clean (0001) surface of ruthenium, one impact of a neutral 25 eV Ar atom, incident along the normal, on a line that passes 1.49 Å from Ru at the top and 1.54 Å from Ru at the top, slab at 0 K by r²SCAN molecular dynamics (remark: one trajectory, not a mean) -> kinetic energy of the reflected Ar 2.99 eV, share of its energy that the reflected Ar keeps 12.0 %, exit angle of the reflected Ar (from the normal) 5 degrees, scattering angle of the reflected Ar (from its incident direction) 175 degrees
P63mc phase of AlN incorporating 3.0×10²¹ Se atoms per cm³ in place of 6.25% of its N atoms, periodic array of neutral dopants, at the undoped r2SCAN lattice, no spin-orbit coupling by TASK on r²SCAN geometries (remark: not checked against measurements; the structure may be peculiar to so small a cell; the conduction band edge is ill-defined) -> shift on doping of the lowest level into which the conduction band edge splits (minority spin) -0.819 eV, spectral weight of the lowest level into which the conduction band edge splits (minority spin) 39 %, shift on doping of the second-lowest level into which the conduction band edge splits (minority spin) 0.564 eV, spectral weight of the second-lowest level into which the conduction band edge splits (minority spin) 47 %